DFT results

With r2SCAN, of the electrons alone, at long wavelengths, we obtain for Li2ZnF4 [C2/m, No. 12] a refractive index of 1.414 and a n_max − n_min of 0.050.
With r2SCAN+rVV10, we obtain for antifluorite Li2Se a heat of formation of -1.4 eV atom⁻¹. Experimentally, it has a formation enthalpy of -401.8 kJ/mol.
With r2SCAN meta-GGA, we obtain for LiSbP2Se6 [R-3] a total magnetic moment per atom of 0.0 μB/atom.
Calculations on BaCu2Si [R-3m] with DFT (PBEsol) yield a total magnetic moment per atom of 0.0 μB/atom.
Calculations on Pd5InGe [P4/nmm] with r2SCAN meta-GGA yield a D_calc of 10.59 g/cc, an energy above the convex hull of competing phases of 18 meV atom⁻¹, a cohesive energy per atom of 4.33 eV atom⁻¹ and a total DOS at the Fermi energy of 0.34 per eV per atom.
Calculations on Ba2Sr [P6_222, No. 180] with r2SCAN meta-GGA yield a D_calc of 3.18 g/cc and a cohesive energy per atom of 1.91 eV atom⁻¹.
With r2SCAN+rVV10, we obtain for BaIn4 [I4/mmm, No. 139] a D_calc of 6.68 g/cc, an energy above the convex hull of competing phases of -52 meV atom⁻¹, a cohesive energy per atom of 3.08 eV atom⁻¹ and a total DOS at the Fermi energy of 0.19 per eV per atom.
Calculations on LiAs2PO7 [P21] with r2SCAN meta-GGA yield a total magnetic moment per atom of 0.0 μB/atom.
With r2SCAN meta-GGA, we obtain for YCd2SbO6 [R3, No. 146] a heat of formation of -2.1 eV atom⁻¹.
Calculations on SrHf2S4 [P2/m] with r2SCAN, for the best-conducting or the mean polarisation yield a lowest plasmon energy for the most conductive or the average polarisation of 1.90 eV.
With r2SCAN meta-GGA, we obtain for TlRaLaF6 [I4mm, No. 107] (remark: without LO-TO splitting) a maximum zone-center phonon frequency (no LO-TO splitting) of 366 1/cm.
With BEEF-vdW, we obtain for YSc2OsC4 [Immm, No. 71] a heat of formation of -0.3 eV atom⁻¹.
Calculations on Ta2Pt2GaAl [Cmcm, No. 63] with HSE06 hybrid DFT yield a heat of formation of -0.7 eV atom⁻¹.
Calculations on Mg2Pd5HgPb2 [R3m] with r2SCAN meta-GGA yield a modulus of rigidity of 21.3 GPa and a modulus of elasticity in tension of 59.9 GPa.
With phonons alone in r2SCAN, at 300 K, we obtain for tetragonal GeP an electron MFP at room temperature from r²SCAN of 18.0 nm.
With rev-vdW-DF2, we obtain for Bi2Po2Te [R-3m] a total magnetic moment per atom of 0.0 μB/atom.
Calculations on ZrO(CO3) [Amm2, No. 38] with r2SCAN+rVV10 yield an atomic volume of 10 Å³ per atom.
Calculations on Nb2O3I2Br2 [C2, No. 5] with r2SCAN+rVV10 yield a D_calc of 4.55 g/cc, an energy above the convex hull of competing phases of 42 meV atom⁻¹ and a cohesive energy per atom of 4.86 eV atom⁻¹.
Calculations on InI [Fm-3m, No. 225] with optB86b-vdW yield a calculated E_gap of 1.1 eV.
With r2SCAN meta-GGA, we obtain for TiTeSe [P2_1/m, No. 11] a heat of formation of -1.1 eV atom⁻¹.
With r2SCAN+rVV10, we obtain for SnCl2·H2O [P212121] (remark: with a line 97% as strong at 125 cm⁻¹) a position of the strongest Raman peak between 120 and 400 cm⁻¹ of 220 1/cm.
With r2SCAN meta-GGA, we obtain for ZnNi(CN)4 [I-4m2, No. 119] a high-frequency dielectric constant of 2.81, a frequency of the lowest-lying optic mode at the zone centre of 68 1/cm and a maximum zone-center phonon frequency with LO-TO splitting of 2262 1/cm.
Calculations on YSe2 [P4/nmm, No. 129] with r2SCAN+rVV10 yield an atomic volume of 23 Å³ per atom.
With r2SCAN meta-GGA, we obtain for Cs2CaSnF6 [Fm-3m, No. 225] an atomic volume of 20 Å³ per atom.
With r2SCAN+rVV10 with independent particles and HSE06's gap, where absorption reaches 1 per μm, we obtain for K2ZrS3 [Cmc2_1, No. 36] (gap: HSE06, wavelength: 589, thickness: 500) a photon energy at which the absorption coefficient reaches 1 μm⁻¹ of 2.77 eV.
Calculations on RaHfS3 [I4/mcm, No. 140] with r2SCAN+rVV10 yield an atomic volume of 25 Å³ per atom.
Calculations on PtIn2 [Fm-3m] with linear response in PBEsol yield an electron-phonon coupling constant of 0.32.
With r2SCAN+rVV10, we obtain for NaGeP [P6_3mc, No. 186] a wavenumber of the softest optical phonon of 54 1/cm, a maximum zone-center phonon frequency with LO-TO splitting of 378 1/cm and a frequency of Na vibrating in phase with its periodic images of 140 1/cm.
Calculations on YScB4C2 [Immm, No. 71] with r2SCAN meta-GGA yield an atomic volume of 11 Å³ per atom.
Calculations on NaCaCu2O4 [Amm2, No. 38] with r2SCAN+rVV10 yield a D_calc of 4.38 g/cc, an energy above the convex hull of competing phases of 66 meV atom⁻¹, a cohesive energy per atom of 4.43 eV atom⁻¹ and a total DOS at the Fermi energy of 0.19 per eV per atom.
Calculations on β-ZrNBr with r2SCAN+rVV10 yield a heat of formation of -1.9 eV atom⁻¹.
Calculations on HfVAl5Si [Pmm2, No. 25] with DFT (PBE) yield a heat of formation of -0.3 eV atom⁻¹.